Simulation summary

transition-state theory on ωB97M-V//r2SCAN+rVV10 predicts that the reaction O-Hf(NEtMe)3* → O-HfH(NEtMe)2* + MeN=CHMe (β-hydride elimination; following O-H* + Hf(NEtMe)4 → O-Hf(NEtMe)3* + HNEtMe; the grafted Hf is bonded to one O and one OH of the surface) on α-cristobalite SiO2(101) with 4.9 single silanols per nm² (1.63 nm² cell) (remark: not checked against measurements; the products lie above the transition state; the saddle may be that of another motion) has a log10[k(100 °C)/s⁻¹] of -8.3, a log10[k(200 °C)/s⁻¹] of -3.8, a log10[k(300 °C)/s⁻¹] of -0.9 and a log10[k(400 °C)/s⁻¹] of 1.2.
transition-state theory on r2SCAN+rVV10 gives the reaction SiH3Cl(g) → SiH2Cl* + H* (dissociative adsorption) at the two atoms of one dimer (bare Si and bare Si) on bare silicon (001) wafer surface, 2×1 reconstructed (2.36 nm² cell) (remark: this method missed its lab check on barriers) a log10 of the rate constant in s⁻¹ from the adsorbed state at 800 °C of 11.8 and a log10 of the rate constant in s⁻¹ from the adsorbed state at 1000 °C of 11.8.